First-principles data

* Cu2SnCl6, Au incorporated on the Cu sublattice (AuCu) in a sheet, 1 out of 8: DFT (r2SCAN) lattice parameter a 6.441 Å, z_max − z_min of the atomic positions 2.973 Å, mean dopant–neighbour distance over the 3 closest atoms 2.444 Å, per-atom area change ΔA/A0 0.915 %
* RbLiMoO4 in P6_3: hybrid DFT (HSE06) lattice parameter a 5.582 Å, cell parameter along the c axis 9.577 Å, crystallographic density Dx 3.243 g/cm³, mean distance to the closest neighbouring atom 1.949 Å, mean Rb–neighbor distance (3 nearest neighbors) 2.934 Å